compound  system  theory  remark  minimum energy thermochemically required for the reaction at 0 K [eV]
gas-phase dissociative ionization e⁻ + AgCl(CNMe) → Ag(CNMe)⁺ + Cl + 2 e⁻  CNMe: methyl isocyanide  r2SCAN-D4//ωB97X-D3(BJ)  not checked against measurements  10.24
gas-phase dissociative ionization e⁻ + MoO(acac) → MoO + acac⁺ (rearranged) + 2 e⁻  acac: acetylacetonato  ωB97M-V//ωB97X-D3(BJ)  not checked against measurements; a ground state's spin is unsure  13.38
the gas-phase ion-pair formation e⁻ + SiHEt → SiEt⁺ + H⁻ + e⁻  -  r2SCAN-D4//ωB97X-D3(BJ)  not checked against measurements  9.30
gas-phase dissociative electron attachment e⁻ + Hdmpd → (CH3)2CCHCCH2⁻ + CH3  parent molecule: 2,4-dimethyl-1,3-pentadiene  PBE0-D3(BJ)//ωB97X-D3(BJ)  not checked against measurements  3.13
gas-phase dissociative electron attachment e⁻ + Mo(SiMe3)F5 → MoF5 + SiMe3⁻  -  r2SCAN-D4//ωB97X-D3(BJ)  not checked against measurements; the neutral has a lower form  0.84
gas-phase ion-pair formation e⁻ + TeH(OEt) → TeH⁻ + OEt⁺ (rearranged) + e⁻  -  ωB97M-V//ωB97X-D3(BJ)  not checked against measurements  6.23
gas-phase dissociative electron attachment e⁻ + Ni(CO)3(PMe3) → Ni(CO)2(PMe3)⁻ + CO  -  ωB97M-V//ωB97X-D3(BJ)  not checked against measurements; the double hybrid and the other functionals disagree  0.85
formation of the MoF₂⁺/F⁻ ion pair in electron collisions with free MoF₃ molecules  -  CCSD(T)//ωB97X-D3(BJ)  not checked against measurements  10.92
electron ionization of gaseous ZrCl₃(NCO) with neutral loss of ZrCl₃ to leave NCO⁺ and 2 free electrons  -  ωB97M-V//ωB97X-D3(BJ)  not checked against measurements  16.63
the gas-phase dissociative electron attachment e⁻ + IrBr(CO) → IrBr⁻ + CO  -  ωB97M-V//ωB97X-D3(BJ)  not checked against measurements; a ground state's spin is unsure  0.50
gas-phase dissociative electron attachment e⁻ + Rh(EtCp)(CO) → Rh(CO) + EtCp⁻  -  ωB97M-V//ωB97X-D3(BJ)  not checked against measurements; a ground state's spin is unsure  1.20
gas-phase ion-pair formation e⁻ + Hf(CF3)(OMe)3 → Hf(OMe)3⁺ + CF3⁻ + e⁻  -  PBE0-D3(BJ)//ωB97X-D3(BJ)  not checked against measurements  7.81
dissociative (e,2e) reaction of gas-phase Si₃Cl₈ leading to atomic Cl and rearranged SiCl₃SiCl₂SiCl₂⁺  parent molecule: octachlorotrisilane  PBE0-D3(BJ)//ωB97X-D3(BJ)  not checked against measurements  11.43
gas-phase dissociative ionization e⁻ + Ge(hmds) → Ge⁺ + hmds + 2 e⁻  hmds: bis(trimethylsilyl)amido  ωB97M-V//ωB97X-D3(BJ)  not checked against measurements  11.39
gas-phase dissociative ionization e⁻ + ZrMe4 → ZrMe3⁺ + CH3 + 2 e⁻  -  PBE0-D3(BJ)//ωB97X-D3(BJ)  not checked against measurements  9.39
the gas-phase ion-pair formation e⁻ + CO(OH)2 → HOCO⁺ + OH⁻ + e⁻  parent molecule: carbonic acid  PBE0-D3(BJ)//ωB97X-D3(BJ)  not checked against measurements  11.25
gas-phase ion-pair formation e⁻ + CuCp(SMe2) → Cu(SMe2)⁺ + Cp⁻ + e⁻  -  PBE0-D3(BJ)//ωB97X-D3(BJ)  not checked against measurements  7.20
the gas-phase dissociative ionization e⁻ + GaMe3(NMe3) → GaMe3 + NMe3⁺ + 2 e⁻  -  r2SCAN-D4//ωB97X-D3(BJ)  not checked against measurements  8.34
gas-phase dissociative ionization e⁻ + SiHEt3 → SiEt3⁺ + H + 2 e⁻  -  B2GP-PLYP-D3(BJ)//ωB97X-D3(BJ)  not checked against measurements  9.86
F atom elimination from MoF₄Cl₂ upon gas-phase electron capture to leave the MoF₃Cl₂⁻ anion  -  r2SCAN-D4//ωB97X-D3(BJ)  not checked against measurements  0.39
appearance of H⁺ from gaseous SiHF₂Cl under electron impact (co-products: SiF₂Cl + 2 e⁻)  -  CCSD(T)//ωB97X-D3(BJ)  not checked against measurements  17.77
the gas-phase ion-pair formation e⁻ + ZnMeCl → ZnCl⁻ + CH3⁺ + e⁻  -  r2SCAN-D4//ωB97X-D3(BJ)  not checked against measurements  11.11
O atom elimination from CrO₂Br upon gas-phase electron capture to leave the CrOBr⁻ anion  -  r2SCAN-D4//ωB97X-D3(BJ)  not checked against measurements  3.21
dissociative electron capture by Co(CO)(NO)(PH₃) in the gas phase giving Co(CO)(PH₃) + NO⁻  -  r2SCAN-D4//ωB97X-D3(BJ)  not checked against measurements; the double hybrid and the other functionals disagree  2.21